[PBEsol] CsRbAg4I6 (space group Amm2), under uniaxial strain of -2.4% in the [010] direction: lattice parameter along the a axis = 5.837 Å, unit cell dimension b = 10.93 Å, unit-cell parameter c = 14.15 Å, ρ = 5.191 g/cm3, average distance from each atom to its closest neighbor = 2.967 Å, distance from iodine to the closest atom in its first coordination shell = 2.772 Å